## free-standing La2O3 (0001) thin film of 6 cation layers (hexagonal, P-3m1), indices on the 3.9×3.9×6.1 Å cell, (2×2) cell, no passivation, 1 substitutional Lu on La per 53 Å² supercell, dopants at mid-slab
one-shot HSE06 on r²SCAN+rVV10 orbitals and geometries results
remark: not checked against measurements; the k-mesh can miss a band edge; 4f levels left out
IP (surface with the higher vacuum level): 6.47 eV
E_vac − E_VBM at the surface with the lower E_vac: 6.24 eV
χ (face with higher E_vac): 1.16 eV
electron affinity (E_vac − EC), lower-E_vac surface: 0.93 eV
theoretical band gap (counting any surface states): 5.31 eV

## free-standing (101) slab of polar orthorhombic (Pca21) Hf0.5Zr0.5O2 with 8 cation layers, polar axis along c, alternating Hf and Zr planes, 3 NH3 adsorbed per 37 Å² surface cell on each side
r²SCAN+rVV10 results
remark: the same calculation in HSE06 missed its lab check; it may have no barrier to the lower form; some molecules are loosely bound and turn easily; sensitive to the arrangement of H; only metastable; the k-mesh can miss a band edge
IE from the bulk valence band edge (P⁺ face): 4.38 eV
IP (bulk VBM, P⁻ surface): 5.47 eV

## free-standing (-101) slab of monoclinic (P21/c) HfO2 with 8 cation layers, 35 Å² surface cell, 3 H2O added to each of the top and bottom faces
r²SCAN+rVV10 results
remark: not checked against measurements; sensitive to the arrangement of H; the k-mesh can miss a band edge
mean IE of the two faces: 6.34 eV
electron affinity averaged over both surfaces: 1.65 eV

## unsupported 6-cation-layer slab model of the rutile (P42/mnm) GeO2 (101) surface, 2 adsorbed HF per face in a 2×1 cell (46 Å²)
r²SCAN+rVV10 results
remark: the same calculation in HSE06 missed its lab check; sensitive to the arrangement of H; the k-mesh can miss a band edge
ionisation energy I from bulk Ev (mean of top and bottom faces): 8.14 eV